We ran hybrid DFT (HSE06) on SrSiOS2 (P21/c) and found that its calculated E_g is 5.0 eV.
When TeSe2 (P2_12_12, #18) is calculated with hybrid DFT (HSE06), the calculated E_g is 1.4 eV.
We ran DFT (r2SCAN) on alpha-HgS (P3_121, #152) and found that its calculated E_g is 1.9 eV. Measurements on it find a band gap of 2.0 eV (hexagonal, 300 K).
We ran r2SCAN+U on RbCoO2 (P4/nmm, #129) and found that its calculated E_g is 2.0 eV.
We ran r2SCANh on VO2(M1) (P21/c) and found that its calculated E_g is 1.7 eV. As measured, VO2 (P21/c) has a band gap of 0.6 eV (298 K).
We ran hybrid DFT (HSE06) on NaSrCu2F7 (C2/c, #15) and found that its calculated E_g is 4.5 eV.
When Ba2Mn2PdSb4 (P4mm, #99) is calculated with DFT (r2SCAN), the calculated E_g is 0.0 eV.
We ran hybrid DFT (HSE06) on CsSbF6 (Fm-3m, #225) and found that its calculated E_g is 8.1 eV.